[HSE06-D3(BJ)//r2SCAN+rVV10 with a ωB97M-V cluster correction] α-cristobalite SiO₂(101) surface with a coverage of 4.9 Cl/nm², etch step (*O)SiCl3 + Cl2(g) → *OCl + SiCl4(g) (Cl2 breaking the last Si-O back bond; once the site has reacted with 2 HCl), 1.63 nm² cell (remark: not checked against measurements): energy change on adsorption of the intact reactant (negative if bound) = -0.28 eV, relative energy of the separated products (separated reactants = 0) = 1.51 eV, reaction energy from separated reactants to adsorbed products = 1.16 eV, desorption energy of the gas-phase product = 0.35 eV
[ωB97M-V/SMD//B3LYP-D4 with 12 explicit outer waters] [Ru(C₄H₃O₆)(OH)(H₂O)₂] (solvent: water), octahedral, triplet, ligand bound by 1 alcohol O and 2 carboxyl O, protonated at alcohol O; ligand, in any protonation state: L-tartrate: total intrinsic atomic orbital (IAO) charge on the outer waters = 0.18 e
[optB88-vdW//rev-vdW-DF2] HCOOH* → COOH* + H* on Ru(0001) precovered with 11.8 F/nm², 1.02 nm² cell (remark: the same calculation in rev-vdW-DF2 missed its lab check on clean surfaces' barriers; any barrier to entering the layer is left out): apparent activation energy relative to the gas-phase reactant = 0.31 eV
[HSE06 on r2SCAN geometries] amorphous In-Ga-Zn oxide (In:Ga:Zn = 1:3:6), Zn atom (bonded to 4 O; 3.13 Å from the defect) at an O vacancy holding one H (charge +1; as H on metal; the missing O was bonded to 2 Ga and 1 Zn; nearest metals Ga at 1.8 Å, Ga at 1.8 Å, Zn at 2.6 Å, Zn at 3.2 Å and Ga at 3.4 Å) (remark: such values missed their lab check; a learned potential made the glass): ⁶⁷Zn quadrupole coupling constant (C_Q) = -28.8 MHz
[r2SCAN] Pd at the Σ5 (310)[001] symmetric tilt grain boundary in bcc Mo, one solute atom per 0.78 nm² (remark: this method missed its lab check): E_seg at the most favorable segregation site, relative to a substitutional site in bulk Mo (negative if bound) = -0.82 eV
[r2SCAN] amorphous InGaZnO_x (In/Ga/Zn molar ratio 10/1/1), O atom (bonded to 3 In and 1 Zn; 3.84 Å from the defect) at an O vacancy (charge +2; the missing O was bonded to 2 In and 1 Zn; nearest metals Zn at 2.2 Å, In at 2.3 Å, In at 2.9 Å, Ga at 3.0 Å and In at 3.6 Å) (remark: such values missed their lab check; a learned potential made the glass): ¹⁷O quadrupole coupling constant (C_Q) = 3.35 MHz, quadrupole asymmetry parameter η = 0.23
[r2SCAN+rVV10//rev-vdW-DF2] H loss from adsorbed SiH₂I₂ to give SiHI₂* and H* on the Co/Si termination of CoSi(100) after preadsorption of 8.5 Cl atoms nm⁻², 1.17 nm² cell (remark: the same calculation in rev-vdW-DF2 missed its lab check on clean surfaces' barriers; the surface itself rearranges; it may split as it lands; the layer rearranges into a higher form than its reference, and a lower one may exist; the slab's lower magnetic state isn't used): barrier height from the adsorbed reactant to the transition state = 1.61 eV
[collision-limit rate theory on ωB97M-V//ωB97X-D3(BJ)] reaction ZnCl₂ + (CH₃)₂NNH₂ → Zn(CH₃N(CH₃)NH)Cl + HCl in the gas phase (remark: this method missed its lab check on rates; no saddle was found, and the real rate may be far lower): log10 per-collision reaction probability (upper bound, 100 °C, high-pressure limit) = -14.8, log10 per-collision reaction probability (upper bound, 200 °C, high-pressure limit) = -11.7, log10 per-collision reaction probability (upper bound, 300 °C, high-pressure limit) = -9.7, log10 per-collision reaction probability (upper bound, 400 °C, high-pressure limit) = -8.3